Task: estimate the DFT-r2SCAN result for the (2-1-12) surface of BaSb2O6 (P-31m).
Answer: surface energy per unit area 0.95 J m⁻²

Task: estimate the DFT-r2SCAN result for a cubic IrSn₂(110) slab (Fm-3m).
Answer: work function 4.51 eV